Computed values

cubic NaInBr2 (Fd-3m) by r2SCAN → electronic band gap at the r2SCAN level without SOC 2.50 eV
tetragonal K2OsO2Cl4 (I4/mmm) by r2SCAN → electronic band gap at the r2SCAN level without SOC 2.07 eV
trigonal BaSn(AsO4)2 (P-3) by r2SCAN → electronic band gap at the r2SCAN level without SOC 3.64 eV
tetragonal Fr3NbF8 (I-42m) by r2SCAN → electronic band gap at the r2SCAN level without SOC 4.60 eV
monoclinic CdAsSe2Cl (C2/m) by r2SCAN → electronic band gap at the r2SCAN level without SOC 1.14 eV
orthorhombic TaNb2O7F (Cmmm) by r2SCAN → electronic band gap at the r2SCAN level without SOC 2.27 eV
monoclinic KCeAgTe3 (P2_1/m) by r2SCAN → electronic band gap at the r2SCAN level without SOC 0.23 eV
Ba2Cu2Se2S (C2/m) by r2SCAN → electronic band gap at the r2SCAN level without SOC 1.29 eV